CH₄ adsorbed at the a-SiO₂ surface with an F density of 4.1 per nm², non-dissociative adsorption, θ = 0.69 nm⁻² by RPBE-D3//r²SCAN+rVV10 (remark: not checked against measurements; one small patch, and a learned potential made the glass; the surface is metastable, as it has a lower form) → ΔE_ads (negative means binding) -0.21 eV